Calculated properties

Formula; Symmetry; System; Method; Remark; Result
a-InGaZnO4 (cooling rate 3 K/ps); -; defect-free, quenched sample 8; LAK ΔSCF on r2SCAN geometries; "such values missed their lab check; a learned potential made the glass"; "shift of the mean ΔBE (O 1s − In 3d) from its value in crystalline In2O3 -0.01 eV; shift of the average ΔBE (O 1s − Ga 2p) from its value in crystalline β-Ga2O3 -0.29 eV; shift of the mean ΔBE (O 1s − Zn 2p) from its value in crystalline ZnO -0.45 eV"
the gas-phase reaction AlMe2(OSiH3) → AlMe(OSiH3) + Me; -; -; PBE0-D3(BJ); -; "R(Al-C_LG) in the reactant, LG = leaving group 1.946 angstrom; Wiberg-Mayer bond order to the leaving group (total) 0.81; relaxed force constant (1/compliance constant) of the scissile bond 234 N/m; Bader charge of the leaving ligand in the reactant -0.75 e; vertical electronic dissociation energy (unrelaxed fragments) 386 kJ mol⁻¹"
oxygen adatom on CO-precovered rhodium (111) (9.9 × 10¹⁴ CO per cm²); -; 1.01 nm² cell; rev-vdW-DF2; -; shortest interfacial O–Rh bond, adsorbate O to surface Rh 2.00 angstrom
non-crystalline TiO2 with 4.1 surface OH groups per square nanometer; -; "reaction [C2H5O]* + MoO2Cl2 → Cl* + [C2H5O]MoO2Cl at a full inhibitor layer of ethanol (bound by EtOH + OH* → C2H5O* + H2O; 4.1 per nm²), 1.46 nm² cell"; r2SCAN+rVV10; "not checked against measurements; in the adsorbed product the ligand only bridges to the surface; one patch of a glass that a learned potential made"; ΔE_rxn (separated reactants → adsorbed products) -1.07 eV
HfF4(100); -; reaction Hf(py)2* + 4 F* → Hf vacancy + HfF4(py)2(g) (py = pyridine) at a top Hf atom (originally bonded to 6 F), 1.52 nm² cell; HSE06-D3(BJ)//r2SCAN+rVV10; "not checked against measurements; a state may be metastable"; energy change on desorption of the etch product 3.89 eV
gas-phase ion-pair formation e⁻ + Al(MeCp)Me2 → AlMe2⁺ + MeCp⁻ + e⁻; -; -; ωB97M-V//ωB97X-D3(BJ); not checked against measurements; thermochemical threshold at 0 K 7.86 eV
monoclinic HfO2; #14; B_Hf, charge -1, C1 symmetry, atom: the defect's B, with 3 O and 1 Hf as neighbours; r2SCAN; -; "largest principal self-force constant with all other atoms frozen 52.4 eV/Å²; on-site IFC (intermediate axis, other atoms fixed) 38.3 eV/Å²; self-force constant along the softest principal axis with the rest of the lattice frozen 16.4 eV/Å²"
Si; -; Mo_i, neutral; r2SCAN + T-matrix and Boltzmann transport; this method missed its lab check; "lattice contribution to the thermal conductivity at 300 K with 1 × 10¹⁷ defects per cm³ 164 W/m-K; kL (300 K, defect conc. 1e18 cm⁻³) 161 W/m-K; kL (300 K, defect conc. 1e19 cm⁻³) 134 W/m-K; κ_latt(300 K) at a defect concentration of 1×10²⁰ cm⁻³ 68.6 W/m-K"